Simulation summary

When orthorhombic Rb2MgClBr3 (Immm) is calculated with EV93, the calculated electronic band gap is 4.62 eV. When stannite Cu2ZnSiS4 (I-42m) is calculated with HSE12, the calculated largest spacing between adjacent energy levels near the Fermi level is 2.977 eV and the calculated E_gap (HOMO-LUMO) is 2.977 eV. As measured, Cu2ZnSiS4 (α, orthorhombic) has a band gap of 3.04 eV. We ran SOGGA on a neutral missing Mg atom in tetragonal MgLaZnIn2 intermetallic (I-4m2) (25-atom supercell) and found that its electronic DOS in a window of about ±0.4 eV centered on the Fermi energy is 0.467 states/eV per atom. When the (010) surface of Ni5Si (Cmmm) (20.4 Å film) is calculated with HSE06, the electronic DOS in a window of about ±0.2 eV centered on the Fermi energy is 0.319 states/eV per atom, the electron spin polarization in an energy window around EF is -1.91 % and the largest atomic spin magnetic moment is 0.776 μB.